Simulation summary

DD-PBE0 on HSE06 geometries gives the niobium-strontium pair (Nb_Hf–Sr_Hf) in m-HfO2 (charge -2, spin 1/2, about C1 symmetry, nucleus: Sr with 7 O at 2.29 to 2.47 Å, part of the defect, 3.31 Å from the atom with the most spin) (remark: the isotropic part lacks core polarization) an isotropic ⁸⁷Sr hyperfine coupling a of -0.12 MHz and an axial ⁸⁷Sr hyperfine coupling b (A∥ = a + 2b) of -0.10 MHz.